{"formula": "intermetallic Ba4SrInGa5", "sg": "P-6m2", "case": "Si replacing Ga (Si(Ga)) (3-fold site), 1-in-20 replacement", "xc": "PET-OMat-S (machine-learned potential)", "energy of substitution [eV]": 0.25}